When monoclinic Ba2CuTeO6 [C2/m] is calculated with RPBE (remark: it relaxed far from the starting structure; the highest of several in any direction), the ω_LO(Γ) is 633 cm⁻¹.
When orthorhombic Ta3N5 (tritantalum pentanitride) [Cmcm] is calculated with revPBE+D3 (remark: the highest of several in any direction), the ω_LO(Γ) is 947 cm⁻¹.
We ran r2SCAN+U on calcite-type FeBO3 [R-3c] (remark: the highest of several in any direction; with HSE06's ε∞) and found that its ω_LO(Γ) is 1377 cm⁻¹.
When Aurivillius-phase strontium bismuth niobium oxide [Cmc21] is calculated with RPBE (remark: the highest of several in any direction), the ω_LO(Γ) is 827 cm⁻¹.
When m-gallium monotelluride is calculated with r2SCANh (remark: the highest of several in any direction), the ω_LO(Γ) is 278 cm⁻¹.
We ran r2SCAN+rVV10 on palmierite-type barium orthovanadate (remark: the highest of several in any direction) and found that its ω_LO(Γ) is 938 cm⁻¹.
We ran DFT-PBEsol on monoclinic LiV3O8 (lithium trivanadate) [P21/m] (remark: the highest of several in any direction) and found that its ω_LO(Γ) is 1042 cm⁻¹.
When rhombohedral Cr2O3 (chromic oxide) [R-3c] is calculated with DFT-HSE06 (remark: the highest of several in any direction), the ω_LO(Γ) is 754 cm⁻¹.
When stibnite antimony(III) sulfide is calculated with BLYP (remark: it relaxed far from the starting structure; the highest of several in any direction), the ω_LO(Γ) is 329 cm⁻¹.
We ran r2SCAN+D3 on 3R-LaCuO2 (remark: the highest of several in any direction) and found that its ω_LO(Γ) is 708 cm⁻¹.
We ran DFT-PBEsol on LHO pyrochlore (remark: the highest of several) and found that its ω_LO(Γ) is 637 cm⁻¹.
When ferroelectric sodium nitrite is calculated with HSE06+D3 (remark: the highest of several in any direction), the ω_LO(Γ) is 1486 cm⁻¹.
We ran BLYP on orthorhombic K4Nb6O17 (tetrapotassium hexaniobate) [Pna21] (remark: the highest of several in any direction) and found that its ω_LO(Γ) is 884 cm⁻¹.
We ran DFT-r2SCAN on tetragonal barium molybdate(VI) (remark: the highest of several in any direction) and found that its ω_LO(Γ) is 912 cm⁻¹.
We ran PBE0 on cubic ZnCr2O4 (zinc chromite) [Fd-3m] (remark: the highest of several) and found that its ω_LO(Γ) is 723 cm⁻¹.
When 1T-zirconium(IV) selenide is calculated with revPBE (remark: it relaxed far from the starting structure; the highest of several in any direction), the ω_LO(Γ) is 246 cm⁻¹.
When monoclinic potassium lutetium double tungstate is calculated with PBE+U (remark: the highest of several in any direction), the ω_LO(Γ) is 904 cm⁻¹.
When 1T-zirconium disulphide [P-3m1] is calculated with HSE06+D3 (remark: the highest of several in any direction), the ω_LO(Γ) is 370 cm⁻¹.
We ran BLYP on trigonal dilithium hexafluorozirconate (remark: the highest of several in any direction) and found that its ω_LO(Γ) is 591 cm⁻¹.
We ran r2SCAN+D3 on monoclinic Li3NiCoMnO6 [C2] (remark: the highest of several in any direction; with HSE06's ε∞) and found that its ω_LO(Γ) is 712 cm⁻¹.
We ran r2SCAN+D4 on wurtzite AlN [P63mc] (remark: the highest of several in any direction) and found that its ω_LO(Γ) is 932 cm⁻¹. Experiment gives AlN (P63mc) a zone-centre LO phonon of 888 cm⁻¹ (wurtzite, 298 K, A1, Raman scattering).
When rock-salt MnO [Fm-3m] is calculated with DFT-PBE (remark: the highest of several in any direction), the ω_LO(Γ) is 427 cm⁻¹. In experiments on it, the zone-centre LO phonon is 552 cm⁻¹ (infrared reflectivity oscillator fit).
When B1 silver monofluoride is calculated with PBE+D3 (remark: the same as its TO mode, since it is a metal in this method), the ω_LO(Γ) is 181 cm⁻¹. Measurements on it find a zone-centre LO phonon of 9.6 THz (NaCl structure).
When cubic spinel zinc gallium oxide is calculated with HSEsol (remark: the highest of several), the ω_LO(Γ) is 693 cm⁻¹.
We ran r2SCAN+D4 on LiNiPO4 [Pnma] (remark: the highest of several in any direction; with HSE06's ε∞) and found that its ω_LO(Γ) is 1184 cm⁻¹.
We ran DFT-r2SCAN on anatase (titanium(IV) oxide) (remark: the highest of several in any direction) and found that its ω_LO(Γ) is 858 cm⁻¹.
When wulfenite (PbMoO4) [I41/a] is calculated with DFT-PBE (remark: the highest of several in any direction), the ω_LO(Γ) is 862 cm⁻¹.
When Na2Ti3O7 [P21/m] is calculated with DFT-PBE (remark: the highest of several in any direction), the ω_LO(Γ) is 911 cm⁻¹.
When ZnAl2O4 spinel [Fd-3m] is calculated with RPBE (remark: the highest of several), the ω_LO(Γ) is 773 cm⁻¹.
When monoclinic digallium trisulfide [Cc] is calculated with DFT-HSE06 (remark: the highest of several in any direction), the ω_LO(Γ) is 437 cm⁻¹. When Ga2S3 (γ, F-43m) is measured, the zone-centre LO phonon is 10.8 THz, or 360 cm⁻¹ (298 K, infrared reflectivity).
When KPb2Cl5 [P21/c] is calculated with DFT (LDA) (remark: the highest of several in any direction), the ω_LO(Γ) is 232 cm⁻¹.
When TbPO4 [I41/amd] is calculated with r2SCAN+D3 (remark: the highest of several in any direction), the ω_LO(Γ) is 1189 cm⁻¹.